A (100) slab of Sc$_{2}$SrS$_{4}$ (space group Pnma, orthorhombic) was studied in DFT (r2SCAN), where its surface formation energy equals 0.67 J/m².
Within DFT (r2SCAN), a (10-1) slab of FeMnSi$_{2}$ (space group P2$_{1}$, monoclinic) is found to have a surface formation energy of 1.75 J/m².
Within DFT (r2SCAN), a (11-1) slab of InPd$_{2}$Ca$_{2}$ (space group C2/c, monoclinic) is found to have a surface formation energy of 0.92 J/m².
Within DFT (r2SCAN), a (001) slab of Al$_{3}$Cu$_{7}$Pr$_{2}$ (space group P2/m, monoclinic) is found to have a surface formation energy of 1.35 J/m².
Within r2SCAN+rVV10, the (100) surface of SiS2 (space group P21/c) is found to have a surface formation energy of 0.12 J/m².
A (100) slab of ScCu$_{2}$Te$_{3}$ (space group C2/m, monoclinic) was studied in r2SCAN+rVV10, where its surface formation energy equals 0.44 J/m².
Within DFT (r2SCAN), a (112) slab of AuCsF$_{4}$ (space group Immm, orthorhombic) is found to have a surface formation energy of 0.17 J/m².
A (510) slab of Co$_{4}$Fe$_{5}$Ge (space group C2/m, monoclinic) was studied in DFT (r2SCAN), where its surface formation energy equals 2.40 J/m².
Within DFT (r2SCAN), a (100) slab of InZr$_{3}$ (space group Pm-3m, cubic) is found to have a surface formation energy of 1.71 J/m².
Within DFT (r2SCAN), the (013) surface of BiMnS2Cl (space group Pnma) is found to have a surface formation energy of 0.30 J/m².
Within r2SCAN+rVV10, a (101) slab of Sn$_{3}$In$_{2}$S$_{7}$ (space group P2$_{1}$/m, monoclinic) is found to have a surface formation energy of 0.39 J/m².
A (131) slab of Hf$_{2}$ScN$_{3}$ (space group C2/m, monoclinic) was studied in DFT (r2SCAN), where its surface formation energy equals 1.65 J/m².
Within DFT (r2SCAN), a (001) slab of ZrGaSe (space group P4/nmm, tetragonal) is found to have a surface formation energy of 0.33 J/m².
A (100) slab of cubic V$_{3}$Si was studied in DFT (r2SCAN), where its surface formation energy equals 2.51 J/m².
Within r2SCAN+rVV10, a (11-1) slab of AlCuTeS (space group Cc, monoclinic) is found to have a surface formation energy of 0.61 J/m².
A (010) slab of CdDyCsTe$_{3}$ (space group Cmcm, orthorhombic) was studied in DFT (r2SCAN), where its surface formation energy equals 0.19 J/m².
Within r2SCAN+rVV10, a (110) slab of CsSbS$_{2}$ (space group P2$_{1}$/c, monoclinic) is found to have a surface formation energy of 0.24 J/m².
A (021) slab of AuK$_{3}$Te (space group Cmcm, orthorhombic) was studied in DFT (r2SCAN) (remark: perhaps lowered by a distortion), where its surface formation energy equals 0.20 J/m².
The (11-20) surface of Li3Cd2In3 (space group R3m) was studied in r2SCAN+rVV10, where its surface formation energy equals 0.63 J/m².
A (110) slab of SnIn$_{4}$Se$_{4}$ (space group Pa-3, cubic) was studied in DFT (r2SCAN), where its surface formation energy equals 0.55 J/m².
A (101) slab of Ga$_{2}$Pb$_{2}$Ca$_{3}$SiO$_{12}$ (space group I4$_{1}$/acd, tetragonal) was studied in DFT (r2SCAN), where its surface formation energy equals 1.45 J/m².
Within DFT (r2SCAN), a (110) slab of ReK$_{4}$O$_{5}$ (space group I4, tetragonal) (remark: may be polar) is found to have a surface formation energy of 0.39 J/m².
A (111) slab of TiMg$_{4}$N$_{4}$ (space group P-1, triclinic) was studied in DFT (r2SCAN), where its surface formation energy equals 1.62 J/m².
Within r2SCAN+rVV10, a (101) slab of Ga$_{4}$SiSb$_{2}$Te (space group I-42m, tetragonal) is found to have a surface formation energy of 0.78 J/m².